| Crystal | Symmetry | Case | Theory | Remark | Result |
|---|---|---|---|---|---|
| BP (F-43m) with C on 1.56% of the B sites (6.7×10²⁰ cm⁻³) | - | periodic array of neutral dopants, at the undoped r2SCAN lattice, no spin-orbit coupling | LAK on r2SCAN geometries | not checked against measurements; the mass is rough, as the band is strongly mixed | band velocity at the Fermi surface normalized to the undoped band's (corrected for the dopant array's band folding) 0.99 |
| regular silicon–oxygen bond near the interface of SiO2 on Si0.75Ge0.25(001) strained to silicon | - | 0.6 Å into the Si0.75Ge0.25 from interface 1, total charge 0, reaction: Si-O + HF → Si-F + H-O | r2SCAN+rVV10 | one path at one site in one model; not checked against measurements | energy barrier from the initial state to the transition state 1.05 eV; energy of the transition state relative to the final state 0.36 eV; reaction energy ΔE_r (E_FS − E_IS) 0.69 eV |
| gaseous Co(CO)(NO)(thf) | - | name: carbonyl(nitrosyl)(tetrahydrofuran)cobalt | PBE0-D3(BJ)//ωB97X-D3(BJ) | not checked against measurements | vertical IE 6.66 eV; adiabatic ionisation potential (AIP) 6.43 eV; AEA to a weakly bound anionic complex of fragments 0.82 eV |
| alpha-aluminium oxide | - | Ca_Al–Zr_Al complex, charge -1, spin 1/2, about C3 symmetry, nucleus: O with 3 Al at 1.82 to 1.97 Å and 1 Zr at 2.08 Å, 2.08 Å from the atom with the most spin, mean of 3 alike | r2SCAN on HSE06 geometries | - | Voronoi atomic spin population ρ 0.037 electrons |
| AlF adsorbed on Al-terminated D023-ZrAl3(110) | - | - | optB88-vdW//rev-vdW-DF2 | the same calculation in rev-vdW-DF2 missed its lab check | adsorption energy (negative values indicate binding) -1.55 eV; formation energy with Al(s), HF(g) and H2(g) as reference states -1.71 eV |
| gas-phase dissociative electron attachment e⁻ + Mg(NH2)(NHtBu) → Mg(NH2)⁻ + NHtBu | - | - | PBE0-D3(BJ)//ωB97X-D3(BJ) | not checked against measurements | minimum energy thermochemically required for the reaction at 0 K 2.13 eV |
| amorphous ternary oxide containing gallium and zinc in a mole ratio of 1 to 1 | - | O atom (bonded to 2 Ga and 1 Zn; 3.18 Å from the defect) at an O vacancy holding one H (charge +1; as H on metal; the missing O was bonded to 1 Ga and 2 Zn; nearest metals Zn at 2.0 Å, Ga at 2.1 Å, Zn at 2.3 Å, Ga at 2.9 Å and Ga at 3.2 Å) | DFT-r2SCAN | not checked against measurements; a learned potential made the glass; without the cell's charged background, about 0.2 eV higher per unit of positive charge; with the core hole its sign may differ | initial-state ΔBE(O 1s) vs. the O mean in the defect-free film 0.20 eV; defect-induced initial-state shift in the O 1s binding energy of the same atom 0.06 eV |
| bare monoclinic HfO2(001) | - | ordered monolayer of the thiol C6H5F9S (R-SH → RS* + H*, R = 1H,1H,2H,2H-perfluorohexyl, H* on a surface anion), 2.53 molecules per nm², 2 per cell | rev-vdW-DF2 | this kind of calculation missed its lab check; such tilts were far too large | average angle between the molecular tails and the surface normal 54.5 deg |
| hafnium zirconate | Pc | Y_Hf–H_i complex, polar orthorhombic phase, Hf and Zr in alternate (001) planes, charge -1, spin 1/2, about C1 symmetry, nucleus: Zr with 7 O at 2.03 to 2.30 Å, 3.55 Å from the atom with the most spin | DD-PBE0 on HSE06 geometries | hardly checked against measurements for such a metal; this charge is never the stable one; much of the isotropic part may be the PAW potential's error; the isotropic part is numerically unsure by about 3 MHz; the orbital term is left out, and may be large; the isotropic part lacks core polarization | ⁹¹Zr isotropic hyperfine coupling constant -11.1 MHz |
| B1 magnesia | - | point defect Hg_Mg, charge +1, spin 1/2, about D4h symmetry, nucleus: O with 5 Mg at 2.09 to 2.17 Å and 1 Hg at 2.17 Å, 2.17 Å from the atom with the most spin, mean of 4 alike | DFT-HSE06 | - | ¹⁷O HFC principal value A_ii (lowest in magnitude) -5.54 MHz; ¹⁷O principal hyperfine coupling constant (middle by magnitude) -5.85 MHz; largest-magnitude principal value of the ¹⁷O hyperfine tensor -101 MHz; core spin-polarisation contribution to A_iso(¹⁷O) 26.6 MHz |
| amorphous ternary oxide containing gallium and zinc in a mole ratio of 2 to 1 | - | O atom (bonded to 1 Ga and 3 Zn; 3.22 Å from the defect) at an O vacancy (charge +2; the missing O was bonded to 2 Ga and 1 Zn; nearest metals Zn at 1.8 Å, Ga at 2.1 Å, Ga at 2.6 Å, Zn at 3.0 Å and Ga at 3.3 Å) | HSE06 on r2SCAN geometries | such values missed their lab check; a learned potential made the glass | ¹⁷O quadrupole coupling C_Q (eQV_zz/h) 2.56 MHz |
| AlN in the flat-layer P6_3/mmc-type hexagonal structure (planarity imposed), with Be on 8.33% and Si on 8.33% of cation sites | - | stress-free, one quasi-random Al40Be4Si4N48 cell | r2SCAN+rVV10 | not checked against measurements | lattice parameter a 3.238 Å; cell parameter c 4.163 Å |
| amorphous multicomponent oxide with In, Ga and Zn cations in a mole ratio of 4:1:1 | - | O atom (bonded to 1 In, 2 Ga and 1 Zn at 1.87 to 2.24 Å), defect-free, quenched sample 5 | LAK on r2SCAN geometries | such values missed their lab check; a learned potential made the glass | ¹⁷O quadrupole coupling C_Q (eQV_zz/h) 2.81 MHz |
| free-standing (001) slab of polar orthorhombic (Pca21) ZrO2 with 2 cation layers | - | polar axis c, with 2 H2O taken up on each face per 27 Å² cell | LDA on r2SCAN+rVV10 geometries | not checked against measurements; includes the effect of the field from its faces' net charge; it may have no barrier to the lower form; only metastable | surface excess energy per unit area relative to the parent crystal and gaseous H2O at 0 K, averaged over both sides -0.477 J/m2; ΔE vs. bulk m-phase (P21/c) and free H2O at 0 K -357.3 meV per cation |
| grain-boundary diffusion of Sn along the (10-11)[1-210] symmetric tilt boundary of hcp Ru | - | - | RPBE | the same calculation in r2SCAN missed its lab check | segregation energy relative to the most stable site in bulk Ru (negative = favourable) -0.23 eV |
| amorphous multicomponent oxide with In, Ga and Zn cations in a mole ratio of 2:1:2 | - | Zn atom (bonded to 4 O; 2.49 Å from the defect) at interstitial H (charge +1; as a hydroxyl; nearest metals Zn at 2.5 Å, Ga at 2.5 Å, Zn at 2.5 Å, In at 2.7 Å and In at 2.7 Å) | DFT-r2SCAN | such values missed their lab check; a learned potential made the glass; includes a lasting rearrangement of the glass | ⁶⁷Zn NQCC (C_Q) 23.8 MHz; η_Q 0.74 |
| gas-phase oxidative addition TaHCp2 + NH3 → TaH2(NH2)Cp2 | - | - | r2SCAN-D4//ωB97X-D3(BJ) | the same calculation in ωB97M-V missed its lab check on activation energies; strong spin-orbit coupling is left out | enthalpic barrier at 298 K from infinitely separated reactants along the triplet reaction path 104.0 kJ/mol |
| single Sn adatom supported on a MoTe2 monolayer sheet | - | - | DFT-PBEsol | the same calculation in r2SCAN+rVV10 missed its lab check on barriers; the search for paths was incomplete; a saddle lies slightly off the traced path; assumes that the spin changes freely along the path; functionals disagree on its spin | adatom migration barrier for hopping in the most favourable direction 0.030 eV |
| hydroxylated α-cristobalite SiO2(101) (single silanols, 4.9 OH/nm²) | - | band of the antisymmetric C-H stretch of CH3 bonded to C (2 modes per cell) at the reacting site after the step O-H* + SiMe3(OEt) → O-SiMe2(OEt)* + CH4, 1.6 nm² cell | DFT-PBEsol | not checked against measurements; the product may have lower forms; rough, from few k-points | sum of the two in-plane components of the infrared intensity per cell 11 km/mol |
| Cl* on F-precovered, Si-terminated tetragonal WSi2(112) (12.1 F/nm²) | - | 1.24 nm² cell | rev-vdW-DF2 | this method missed its lab check on clean surfaces; the surface itself rearranges; the layer rearranges into a higher form than its reference, and a lower one may exist; the layer has a lower arrangement that the search missed; the search may have missed a lower arrangement of the layer; may include a further rebuilding of the surface | adsorption energy (negative values indicate binding) -3.07 eV; adsorption energy relative to that on the clean surface (positive = destabilized) 0.75 eV |
| gas-phase abstraction Co(Me-amd)2 + H → Co(CH3NC(CH3)NCH2)(Me-amd) + H2 | - | Me-amd: N,N'-dimethylacetamidinate | ωB97X-D3(BJ) | - | d(C-H) for the reacting bond of reactant 1 1.10 Å; Mayer bond order of the reacting C-H bond in the first reactant 0.96; q_Hirshfeld(Co) in the first reactant 0.37 e; q(C) at the reaction center of reactant 1 (Hirshfeld) -0.07 e |
| free-standing (100) slab of polar orthorhombic (Pca21) HfO2 with 6 cation layers | - | polar axis c, 1×2 cell, bare, doped with 2 Sc for Hf and 1 O vacancy per 51 Å² cell, dopants in the second cation layer | r2SCAN on r2SCAN+rVV10 geometries | not checked against measurements | Sc doping energy relative to bixbyite Sc2O3 as reactant and monoclinic HfO2 as product 0.493 eV per Sc; vacuum-level step change ΔΔE_vac (doped minus undoped, dopant side minus opposite side) -0.31 eV |
| reaction Pt(CH3)3(Cp)* + O* → Pt(CH2)(CH3)2(Cp)* + OH* on Pt(111) | - | - | harmonic transition-state theory on RPBE//rev-vdW-DF2 | - | log10 of the forward rate constant in s⁻¹ at 200 °C, per site at unit coverages 2.0; log10 of the forward rate constant in s⁻¹ at 300 °C, per site at unit coverages 3.8; log10 of the forward rate constant in s⁻¹ at 400 °C, per site at unit coverages 5.1 |
| beta-trisilicon tetranitride | P6_3/m | point defect Bi_Si, charge 0, spin 1/2, about Cs symmetry, nucleus: Si with 4 N at 1.67 to 1.75 Å, 1.67 Å from the atom with the most spin, mean of 2 alike | r2SCAN on HSE06 geometries | this charge is never the stable one; the isotropic part lacks core polarization | Fermi-contact hyperfine coupling a for silicon-29 8.11 MHz; A_dip(²⁹Si) (A∥ = A_iso + 2A_dip) -1.02 MHz |